According to r2SCAN, monoclinic BaMg₃GeN₄ in No. 8 has a square root of the per-axis mean-square displacement (MSD) of Ba at 0 K of 0.036 Å, a square root of the per-axis mean-square displacement (MSD) of Mg at 0 K of 0.050 Å, a square root of the per-axis mean-square displacement (MSD) of Ge at 0 K of 0.035 Å and a square root of the per-axis mean-square displacement (MSD) of N at 0 K of 0.055 Å.

According to r2SCAN+U, tetragonal MnCrSnO₆ in No. 102 (evaluated at temperature T = 600 K) has a third-order force as a percentage of the second-order force for classical thermal displacements of 19, a four-phonon percentage of the total scattering rate of heat-carrying phonons of 5 and a coherence contribution to lattice thermal conductivity in percent of 10.

According to r2SCAN, half-Heusler NbIrSn has a static dielectric constant of 29.8.

According to r2SCAN, Sr2CaRhO6 in P21/c has a square root of the per-axis mean-square displacement (MSD) of Sr at 298 K of 0.093 Å, a square root of the per-axis mean-square displacement (MSD) of Ca at 298 K of 0.073 Å, a square root of the per-axis mean-square displacement (MSD) of Rh at 298 K of 0.060 Å and a square root of the per-axis mean-square displacement (MSD) of O at 298 K of 0.096 Å.